Relaxed structures from a DFT study of the gas-phase abstraction ScCp2Cl + GeH3 → ScCp2 + GeH3Cl

They can include metastable forms and fragments. Learned potentials proposed many of the starting structures.

The reactants' complex (10 C, 1 Cl, 1 Ge, 13 H and 1 Sc atoms, doublet), relaxed in ωB97X-D3(BJ):
26
pbc="F F F"
Sc 0.161 0.166 -0.366
C 2.203 -1.067 0.113
H 3.095 -0.518 0.416
C 1.84 -1.399 -1.218
H 2.382 -1.12 -2.123
C 0.623 -2.116 -1.175
H 0.066 -2.478 -2.039
C 0.227 -2.229 0.183
H -0.663 -2.74 0.552
C 1.207 -1.585 0.979
H 1.192 -1.499 2.066
C -1.202 1.891 0.734
H -2.29 1.897 0.66
C -0.434 1.25 1.746
H -0.829 0.645 2.563
C 0.928 1.544 1.51
H 1.77 1.197 2.107
C 1.01 2.341 0.338
H 1.926 2.722 -0.116
C -0.31 2.568 -0.129
H -0.586 3.128 -1.021
Cl -0.67 0.516 -2.621
Ge -2.565 -0.643 -0.821
H -2.654 -1.885 -1.716
H -3.534 0.454 -1.272
H -2.892 -1.039 0.649
